First-principles data

At the r2SCAN ΔSCF on r2SCAN+rVV10 geometries level, a C atom (in C9H24HfN3; bonded to 3 H and C; one of 3 alike) of the adsorbed product of the step Ge-H* + Hf(NEtMe)4 → Ge-Hf(NEtMe)3* + HNEtMe on H-terminated Ge(100)-(2×1) (one H per dimer atom) (adsorbate coverage of 0.78 per nm²) (remark: not checked against measurements; the product may have lower forms) shows a core-level C 1s binding-energy shift (relative to C bonded to 3 H and C in gaseous Hf(NEtMe)4) of -0.15 eV, an initial-state part of the C 1s shift (relative to C bonded to 3 H and C in gaseous Hf(NEtMe)4) of 0.83 eV and a final-state (screening) part of the C 1s shift (relative to C bonded to 3 H and C in gaseous Hf(NEtMe)4) of -0.98 eV.

According to B2GP-PLYP-D3(BJ)//ωB97X-D3(BJ), the gas-phase dissociation BCl3(thf) → BCl3 + THF (thf: tetrahydrofuran) (remark: not checked against measurements) has a bond dissociation energy at 0 K of 0.77 eV.

At the optB88-vdW//rev-vdW-DF2 level, hydrogen loss from adsorbed CH$_3$NH (CH$_3$NH* → CH$_3$N* + H*) on the Ni/Si-terminated NiSi(010) slab with bulk axes b < a < c (remark: the same calculation in rev-vdW-DF2 missed its lab check) shows an activation barrier from the adsorbed reactant of 1.06 eV.

At the ωB97X-D3(BJ) level, gaseous CuI2⁻ (singlet, anion of: copper diiodide) shows a harmonic wavenumber (mode 1 of 4 in ascending order) of 68 cm-1, a harmonic wavenumber (mode 2 of 4 in ascending order) of 71 cm-1, a harmonic wavenumber (mode 3 of 4 in ascending order) of 137 cm-1 and a harmonic wavenumber (mode 4 of 4 in ascending order) of 291 cm-1.